DFT results

Calculations on MoCl5 adsorbed on a full inhibitor layer of butanethiol (bound by BuSH + F* → C4H9S* + HF; 4.2 per nm²), less one molecule per cell, on a-HfO2 (F coverage: 6.7 nm⁻²) (1.19 nm² periodic slab model) with r²SCAN+rVV10 (remark: one patch of a glass that a learned potential made; the slab has a lower form) yield a shortest adsorbate–surface Mo–F distance (Mo of the adsorbate, F of the surface) of 2.16 Å, a Mo height of the precursor above the pristine layer's top heavy atom of -1.7 Å and a net Bader charge on the adsorbed molecule of -0.08 e.
With RPBE//r²SCAN+rVV10, we obtain for the reaction C6H9* + H2 → BuCCH + H* at a full inhibitor layer of 1-hexyne (bound by BuCCH → C6H9* + ½ H2; 6.3 per nm²) on bare Ru(0001) surface (1.57 nm² periodic slab model) (remark: r2SCAN+rVV10 missed its lab check on layers' densities and losses; a higher saddle may lie on the way; a lower path may exist) an activation energy from the adsorbed state of 1.70 eV and an ETS relative to the separated reactants of 1.74 eV.
Calculations on MoCl5 adsorbed on a full inhibitor layer of p-toluidine (bound by toluidine → C7H8N* + ½ H2; 5.6 per nm²), less one molecule per cell, on bare TiN(100) (1.78 nm² cell, gas at 10 Pa) with transition-state theory on rev-vdW-DF2//r²SCAN+rVV10 (remark: not checked against measurements; each molecule is taken to wait as the bound ion; the adsorbed precursor is ionized, so this holds only at about one per cell; with estimated vibrations) yield a log10 of the equilibrium fractional coverage by the intact molecule at 400 °C, ignoring reactions of -5.6.
With optB88-vdW//r²SCAN+rVV10, we obtain for the reaction [C8H17O3P]H* + Hf(NMe2)4 → [C8H17O3P]Hf(NMe2)3* + HNMe2 (Hf(NMe2)4 = tetrakis(dimethylamido)hafnium) at a full inhibitor layer of octylphosphonic acid (bound by OctPO3H2 + OH* → PC8H18O3* + H2O; 4.1 per nm²) on amorphous SiO2 with 4.1 OH per nm² (1.45 nm² cell) (remark: not checked against measurements; a product has no bond to the surface, and might desorb; one patch of a glass that a learned potential made; the slab has a lower form) a reaction energy to the adsorbed products, relative to the separated reactants of 0.72 eV.
With transition-state theory on rev-vdW-DF2//r²SCAN+rVV10, we obtain for the reaction Ru(tmm)(CO)3 → Ru(tmm)(CO)2* + CO* (Ru(tmm)(CO)3 = tricarbonyl(trimethylenemethane)ruthenium) at a full inhibitor layer of butanethiol (bound by BuSH → C4H9S* + ½ H2; 5.9 per nm²) on bare Cu(100) surface (A = 1.01 nm², P = 10 Pa) (remark: not checked against measurements; a higher saddle may lie on the way; a product has no bond to the surface, and might desorb; a surface atom is drawn up, over an unknown barrier; an unconfirmed saddle; the product can fall back, so it assumes a further step that takes 1 s; with estimated vibrations) a log10 of the site-normalized net reaction rate in s⁻¹ at 150 °C, with competing channels neglected of -38.4, a log10 of the site-normalized net reaction rate in s⁻¹ at 250 °C, with competing channels neglected of -33.6 and a log10 of the site-normalized net reaction rate in s⁻¹ at 350 °C, with competing channels neglected of -30.2.
With transition-state theory on rev-vdW-DF2//r²SCAN+rVV10, we obtain for tetrakis(dimethylamido)hafnium adsorbed on a full inhibitor layer of aniline (bound by aniline → C6H6N* + ½ H2; 3.5 per nm²), less one molecule per cell, on W(110) + (2×1)-O(3-fold hollow) at θ = 1/2 (1.70 nm² periodic slab model) (remark: not checked against measurements; with estimated vibrations) a kB T² d ln k_des/dT for molecular desorption at 250 °C of 0.78 eV, a log10 of the rate constant for non-dissociative desorption in s⁻¹ at 150 °C of 9.7, a log10 of the rate constant for non-dissociative desorption in s⁻¹ at 250 °C of 11.5 and a log10 of the rate constant for non-dissociative desorption in s⁻¹ at 350 °C of 12.7.